## silicon (space group Fd-3m), 30° Shockley partial dislocation with an O interstitial, Burgers vector 1/6⟨112⟩, line along ⟨110⟩, glide plane (111), core structure: glide set, with its core atoms paired along the line, one defect per 15.4 Å of line
r2SCAN meta-GGA results
remark: this method missed its lab check; may be wrong, to judge by measurements
binding energy to the dislocation in charge state 0 (positive = attractive): 0.92 eV

## rhodium (space group Fm-3m), Rh-site W impurity at the 60° dislocation (b = 1/2⟨110⟩), Burgers vector 1/2⟨110⟩, line along ⟨110⟩, glide plane (111), one defect per 8.0 Å of line
RPBE on PBEsol geometries results
remark: the same calculation in r2SCAN missed its lab check in other metals
E_b to the dislocation, positive if attractive: 0.24 eV

## ruthenium (space group P63/mmc), Rh_Ru at a basal <a>-type edge dislocation, Burgers vector 1/3⟨11-20⟩, line along ⟨1-100⟩, glide plane (0001), one defect per 9.3 Å of line
r2SCAN on PBEsol geometries results
remark: this method missed its lab check in other metals
E_b to the dislocation, positive if attractive: 0.28 eV

## gallium arsenide (space group F-43m), V_As defect at the 30° Shockley partial with Ga core, Burgers vector 1/6⟨112⟩, line along ⟨110⟩, glide plane (111), core structure: glide set, with its core atoms paired along the line, one defect per 16.0 Å of line
HSE06 on r2SCAN geometries results
remark: the same calculation in r2SCAN missed its lab check in Si; includes the potential of a charged line, which depends on the cell
binding energy to the dislocation in charge state +1 (positive = attractive): 1.16 eV
binding energy to the dislocation in charge state -1 (positive = attractive): 1.16 eV

## tungsten (space group Im-3m), Nb substituting for W at a ⟨100⟩ edge dislocation, Burgers vector ⟨100⟩, line along ⟨011⟩, glide plane (011), one defect per 8.9 Å of line
DFT (PBEsol) results
remark: the same calculation in r2SCAN missed its lab check
E_b to the dislocation, positive if attractive: 0.49 eV

## silicon carbide (space group P63mc), H_i at the 90° C-core Shockley partial in the basal plane, 4H polytype, Burgers vector 1/3⟨1-100⟩, line along ⟨11-20⟩, glide plane (0001), core structure: glide set, with the single-period reconstruction, one defect per 12.3 Å of line
dielectric-dependent r2SCAN hybrid on r2SCAN geometries results
remark: the same calculation in r2SCAN missed its lab check in Si; the clean core has a lower form, which was corrected for
E_b to the dislocation (E_b > 0 attractive), E_F at midgap, q_core = 0, q_bulk = +1: 2.28 eV

## iridium (space group Fm-3m), substitutional Ga on the Ir site at the 1/2⟨110⟩ edge dislocation, Burgers vector 1/2⟨110⟩, line along ⟨112⟩, glide plane (111), one defect per 9.4 Å of line
DFT (PBEsol) results
remark: the same calculation in r2SCAN missed its lab check in other metals
E_b to the dislocation, positive if attractive: 0.67 eV

## germanium (space group Fd-3m), germanium vacancy at the 90° Shockley partial dislocation core, Burgers vector 1/6⟨112⟩, line along ⟨110⟩, glide plane (111), core structure: glide set, with the double-period reconstruction, one defect per 16.1 Å of line
r2SCAN meta-GGA results
remark: this method missed its lab check in Si
E_b to the dislocation (E_b > 0 attractive), E_F at midgap, q_core = -1, q_bulk = -2: 1.47 eV
binding energy to the dislocation in charge state 0 (positive = attractive): 1.47 eV
binding energy to the dislocation in charge state -1 (positive = attractive): 1.44 eV
binding energy to the dislocation in charge state -2 (positive = attractive): 1.37 eV

## copper (space group Fm-3m), substitutional Y on the Cu site at the 1/2⟨110⟩ edge dislocation, Burgers vector 1/2⟨110⟩, line along ⟨112⟩, glide plane (111), one defect per 8.7 Å of line
DFT (PBEsol) results
remark: the same calculation in r2SCAN missed its lab check
E_b to the dislocation, positive if attractive: 0.89 eV

## molybdenum (space group Im-3m), substitutional Sc (Mo site) at the 1/2⟨111⟩ dislocation of screw character, Burgers vector 1/2⟨111⟩, line along ⟨111⟩, one defect per 8.1 Å of line
DFT (PBEsol) results
remark: the same calculation in r2SCAN missed its lab check in other metals
E_b to the dislocation, positive if attractive: 0.13 eV

## gallium nitride (space group P63mc), Li_i at the core of the mixed threading dislocation with b = 1/3⟨11-23⟩, Burgers vector 1/3⟨11-23⟩, line along [0001], glide plane (1-100), lowest core structure found, one defect per 10.4 Å of line
r2SCAN meta-GGA results
remark: this method missed its lab check in Si; may not be converged with the cell's size
binding energy to the dislocation in charge state +1 (positive = attractive): 1.60 eV